First-principles data

formula & symmetry & method & result \\
\hline
Zr$_4$ON & C2/c, no. 15 & r²SCAN & absolute value of eQV_zz/h at the nitrogen nucleus 0.451 MHz; highest N NQR frequency 0.383 MHz \\
MgV$_2$O$_2$F$_6$ & C2, no. 5 & r2SCAN+U & absolute value of eQV_zz/h at the vanadium nucleus 2.93 MHz; highest V NQR frequency 0.591 MHz; electric field gradient V$_{zz}$ at O -1.21 ×10²¹ V/m²; EFG asymmetry parameter η at the O site 0.57; absolute value of eQV_zz/h at the oxygen nucleus 0.746 MHz; highest O NQR frequency 0.212 MHz \\